We ran HSE06 on MgSSeZn (space group P3m1, no. 156) and found that its computed direct band gap is 3.05 eV, its crystal density is 3.62 g/cc and its formation energy ΔE<sub>cp</sub> relative to the most competing phases is 19 meV atom⁻¹.
We ran Boltzmann equation in the hybrid HSE06, with Mg's mass set to 141 on Mg<sub>3</sub>O<sub>6</sub>Te (space group R-3, no. 148) (temperature: 300, mass of: Mg, mass: 141.0) and found that its ⟨κ<sub>l</sub>⟩ (300 K, BTE, HSE06, one element assigned a different mass) is 5.66 W m⁻¹ K⁻¹, its lattice thermal conductivity along the most conductive direction at 300 K from the Boltzmann transport equation (HSE06, atomic mass of one element changed) is 5.86 W m⁻¹ K⁻¹, its smallest eigenvalue of κ<sub>lat</sub> (HSE06, phonon BTE, T = 300 K, one element's mass altered) is 5.26 W m⁻¹ K⁻¹, its κ<sub>ph</sub> along the most conductive direction divided by κ<sub>ph</sub> along the least conductive at 300 K (Peierls–Boltzmann equation, HSE06, one element's mass artificially changed) is 1.11, its average isotopically pure lattice thermal conductivity at 300 K (BTE, HSE06, atomic mass of one element changed) is 5.75 W m⁻¹ K⁻¹ and its mean relative phonon linewidth at 300 K (BTE, HSE06, one element's mass changed) is 2.56 %.